S diffusion along the coincident-site Mo(110)/TiN(111) heterointerface (Ti-terminated TiN), domain-matched at 14:13 surface unit cells, 0.8° twist, TiN carrying strains of 0.2% and -2.7% by DFT (PBEsol) (remark: the same calculation in r2SCAN missed its lab check; an idealized interface) => relative energy of substitutional S, referenced to the most stable S state there 0.00 eV, ΔE of the S interstitial or interstitialcy vs. the most stable S configuration there 0.01 eV